Computed values

formula, symmetry, functional, lowest optical phonon at Γ (negative if imaginary) by PBEsol [cm⁻¹], highest phonon at Γ without the LO shift by PBEsol [cm⁻¹], lowest phonon among the waves that double the cell (negative if imaginary) by PBEsol [cm⁻¹], "most imaginary phonon (negative, or 0 if there is none) by PBEsol [cm⁻¹]", top of the phonon spectrum by PBEsol [cm⁻¹]
TiMoN2, P4/mmm, "PBEsol, harmonic", -229, 524, -339, -339, 644